Calculated properties

When the reaction SiH2I* → SiHI* + H* on Cu(111) is calculated with r2SCAN+rVV10//rev-vdW-DF2 (remark: the same calculation in rev-vdW-DF2 missed its lab check), the activation barrier relative to the adsorbed reactant is 0.70 eV. We ran RPBE//rev-vdW-DF2 on dissociation of adsorbed TaHBr4 into TaBr4* and H* on Al-terminated Al3Ta(110) and found that its activation barrier relative to the adsorbed reactant is 0.61 eV. We ran r2SCAN+rVV10 on Hf(NEt2)4 adsorbed on Si(100)-(2×1), with one H on each dimer atom (coverage 0.42 per nm², intact) and found that its surface preparation energy (distortion to the adsorption geometry) is 0.01 eV, its distortion energy of the adsorbate, E_dist,ads is 0.08 eV, its interaction energy of the deformed adsorbate and surface is -0.85 eV and its change in nonlocal dispersion energy on adsorption is -0.66 eV. We ran r2SCAN on an O atom (bonded to 1 Ga and 3 Zn; 3.66 Å from the defect) at interstitial H (charge +1; as a hydroxyl; nearest metals Ga at 2.5 Å, Zn at 2.6 Å, Ga at 2.8 Å, Ga at 3.4 Å and Zn at 3.5 Å) in amorphous gallium-zinc oxide (5:1 Ga:Zn) (remark: not checked against measurements; a learned potential made the glass; includes a lasting rearrangement of the glass; without the cell's charged background, about 0.2 eV higher per unit of positive charge; with the core hole its sign may differ) and found that its initial-state O 1s core-level shift (CLS) from the mean O binding energy in the defect-free film is -0.44 eV and its defect-induced initial-state shift in the O 1s binding energy of the same atom is 0.01 eV. We ran r2SCAN on an Al_Pb center in ordered PbZr0.5Ti0.5O3 (No. 160) (on the 3a site with 9 O neighbours at a mean 2.77 Å) and found that its number of unpaired electrons per defect of charge +1 is 0.0 and its number of unpaired electrons per defect of charge 0 is 1. We ran rev-vdW-DF2//r2SCAN+rVV10 on an inhibitor layer of pyridine (bound by pyridine → C5H4N* + ½ H2) on pristine W(110) (1.48 nm² cell) (remark: r2SCAN+rVV10 missed its lab check on layers' densities and losses) and found that its saturation coverage θ_sat (filled until no sites remain or further molecules gain over 2.0 eV less than the first) is 4.7 molecules per nm². We ran rev-vdW-DF2 on a CH3COCHCOCH3 adsorbate layer on the molybdenum (111) surface (1.55 nm² cell, acac: acetylacetonate) (remark: lies above a mixture of thinner and denser layers in rev-vdW-DF2) and found that its work function for an areal density of 1.3 adsorbates per nm² is 3.41 eV and its mean Bader charge per adsorbate at 1.3 per nm² is -1.62 e. We ran r2SCAN ΔSCF on r2SCAN+rVV10 geometries on a surface Ir atom (bonded to 9 Ir, and to Si of the adsorbate; 1.2 Å below the adsorbate-free surface's top heavy atom) beside reacted Si2Cl6 (split into Cl2Si (on Ir and O), Cl3OSi (with O from the slab, on Ir) and Cl (on Ir)) on (111) surface of iridium with 25% of its fcc hollows occupied by oxygen in a 2×2 superstructure (coverage 0.98 per nm²) (remark: its lab check passed, but had no case like this; other products may be lower) and found that its Fermi-referenced Ir 4f7/2 XPS binding energy calibrated to a single measured peak is 60.62 eV, its iridium 4f7/2 core-electron binding energy shift (ΔCEBE) from the same level in the substrate is -0.19 eV, its initial-state term of ΔEB(Ir 4f7/2) relative to the substrate line is -0.42 eV and its Ir 4f7/2 final-state shift vs. the substrate line is 0.23 eV. When an In atom (bonded to 5 O; 2.67 Å from the defect) at an O vacancy holding one H (charge +1; as H on metal; the missing O was bonded to 3 In and 1 Zn; nearest metals In at 1.9 Å, In at 2.5 Å, Zn at 2.6 Å, In at 2.7 Å and In at 3.3 Å) in non-crystalline In–Ga–Zn oxide with [In]:[Ga]:[Zn] = 2:1:1 is calculated with HSE06 on r2SCAN geometries (remark: such values missed their lab check, which had only other elements; a learned potential made the glass; includes a lasting rearrangement of the glass), the C_Q (e²qQ/h) of ¹¹⁵In is 267 MHz. We ran ωB97X-V on the prereaction complex for gas-phase formation of RuH(SiHCl2)(C6H6) from Ru(C6H6) and SiH2Cl2 by oxidative addition (OA) (triplet) and found that its interatomic distance R(Si-H) for the bond cleaved during the reaction is 1.47 angstrom, its MBO of the Si–H bond that breaks in the reaction is 0.94, its Ru–Si distance (bond formed in the reaction) is 5.27 angstrom, its Mayer bond order (MBO) of the Ru–Si bond created during the reaction is 0.00, its Ru–H distance (bond formed in the reaction) is 4.46 angstrom and its Mayer bond order (MBO) of the Ru–H bond created during the reaction is 0.00. When an isolated [110] wire in vacuum, 0.58 nm in diameter, of MoSi2 (No. 139) (9 atoms per repeat, as Mo3Si6) is calculated with RPBE on rescaled r2SCAN geometries (remark: partly reconstructed from the ideal cut), the Fermi-level density of states D(EF) after broadening (EF lying in the energy gap) is 0.0239 states/(eV atom). When a 6-atom Ti cluster on bare TiN(111), ending in Ti (lowest form found, unreacted with the surface) is calculated with r2SCAN+rVV10 (remark: this method missed its lab check; a larger cell may hold a lower, longer shape; the slab's magnetism may be an artefact), the average adatom–adatom binding energy per atom of the cluster, isolated-adatom reference (positive = attractive) is 0.20 eV, the dissociation energy for loss of one atom as an isolated adatom is 0.17 eV, the E_f/atom, referenced to the bulk metal is 0.26 eV, the binding energy per atom relative to free atoms (positive = bound) is 4.62 eV, the energy to split into supported clusters of 4 and 2 atoms is 0.70 eV and the energy to split into supported clusters of 3 and 3 atoms is 0.56 eV. We ran r2SCAN on an In atom (neighbours O at 2.10, 2.11, 2.13, 2.32 and 2.53 Å; nearest metal Zn at 3.10 Å; 2.11 Å from the defect) at an O vacancy (charge +1; the missing O was bonded to 1 In and 2 Zn; nearest metals Zn at 1.7 Å, Zn at 1.9 Å, In at 2.1 Å, Zn at 3.4 Å and Zn at 3.5 Å) in amorphous indium-zinc oxide (1:1 In:Zn) (remark: not checked against measurements; a learned potential made the glass; this method's Ga and In couplings were 30 to 70% too small in two measured radicals; the isotropic part lacks core polarization; this form is never the stable one in HSE06) and found that its isotropic hyperfine constant A_iso of ¹¹⁵In is 296 MHz, its ¹¹⁵In hyperfine interaction along the principal axis of weakest coupling is 269 MHz, its A_mid(¹¹⁵In) (hyperfine principal value of intermediate magnitude) is 270 MHz and its A_max(¹¹⁵In) (hyperfine principal value of largest magnitude) is 349 MHz. We ran ωB97M(2)//PBE0-D3(BJ) on the gas-phase reaction Sc(Me-amd)Cp2 → Sc(CH3NC(CH2)NCH3)Cp + CpH (Me-amd: N,N'-dimethylacetamidinate) (remark: not checked against measurements) and found that its reaction enthalpy at 298 K is 307.8 kJ/mol. When the reaction H* + H* → H2(g) (recombinative desorption) at the two atoms of one dimer (Si-H and Si-H) on otherwise clean pseudomorphic Si0.5Ge0.5(001)-2×1 on Si (−2.0% in-plane strain) (2.36 nm² cell) is calculated with r2SCAN+rVV10 (remark: this method missed its lab check on barriers; one random arrangement of the alloy), the ΔE‡ is 2.47 eV and the activation energy of the reverse reaction starting from the adsorbed products is 0.52 eV. When the gas-phase dissociation Si(SiMe3)Cl3⁻ → Si(SiMe3)Cl2 + Cl⁻ is calculated with ωB97M-V//ωB97X-D3(BJ) (remark: not checked against measurements), the 0 K dissociation energy is 1.48 eV. We ran r2SCAN on ordered C-for-As substitution (1 per 8 As sites) in GaAs (No. 216) (neutral Ga8As7C cell of symmetry F-43m, in tension along [111], other stresses relaxed) and found that its transverse strain along [1-10] at 13.1% tensile strain is -1.9 %, its transverse strain along [1-10] at 13.8% tensile strain is -1.9 %, its transverse strain along [1-10] at 14.4% tensile strain is -1.9 % and its transverse strain along [1-10] at 15% tensile strain is -1.9 %. When slip by 1/2[1-10] on (111) in GaP (F-43m) (in the shuffle set, with 10×10²⁰ free holes per cm³) is calculated with PBEsol on r2SCAN geometries (remark: not checked against measurements), the unstable stacking fault energy γ_usf with relaxation only normal to the slip plane is 1333 mJ/m². When pyrrole adsorbed on fluorinated monoclinic HfO2(-111), with 18.3 F per nm² (coverage 0.76 per nm², intact) is calculated with ωB97M-V//r2SCAN+rVV10 (remark: not checked against measurements; the surface is metastable, as it has a lower form; a bond of the surface opens), the binding energy to the surface (negative if bound) is -0.79 eV. We ran PBEsol on WSi2 (I4/mmm) (C11b structure, in compression along [110], other stresses relaxed) (remark: past the first instability in r2SCAN) and found that its compressive load per unit instantaneous area at 16% axial shortening is 94.7 GPa, its compressive load per unit instantaneous area at 17.1% axial shortening is 94.9 GPa, its compressive load per unit instantaneous area at 17.6% axial shortening is 94.8 GPa, its compressive load per unit instantaneous area at 18% axial shortening is 94.2 GPa, its compressive load per unit instantaneous area at 18.5% axial shortening is 92.5 GPa and its compressive load per unit instantaneous area at 19% axial shortening is 89.9 GPa. When gaseous SeH(SiMe3) (name: hydrido(trimethylsilyl)selenium) is calculated with ωB97M-V//ωB97X-D3(BJ), the positive-ion energy change on relaxing from the neutral's geometry is -0.27 eV. We ran HSE06 ΔSCF on an As atom (bonded to 3 Ga at 2.47 to 2.48 Å and 1 Hf at 3.28 Å; 0.7 Å into the GaAs from the interface) in a stack of HfO2 on (110)-oriented GaAs (remark: atoms' shifts narrowly missed their lab check; one small model of the interface) and found that its As 3d CLS vs. mean BE inside GaAs is -0.41 eV. We ran rev-vdW-DF2 on H2* → 2 H* on O-precovered Ru(0001) (7.9 O/nm²) (1.02 nm² cell) (remark: this method missed its lab check on clean surfaces' barriers) and found that its activation barrier relative to the adsorbed reactant is 0.16 eV, its ETS − E(separately adsorbed products) is 0.24 eV, its energy of the activated complex relative to the reactant in the gas phase is -0.18 eV and its ΔΔE_TS (covered − clean, each vs. gas phase) is 0.31 eV. When t-phase Hf0.5Zr0.5O2 (space group P42/nmc) with 12.5 cation% Ce (clamped to the polar phase's (111) plane at -2% biaxial strain, in its own lowest orientation, one quasi-random Hf14Zr14Ce4O64 cell) is calculated with PBEsol (remark: not checked against measurements; the tetragonal cell is distorted, and is tetragonal only on average), the calculated bandgap (counting any defect levels) is 2.23 eV.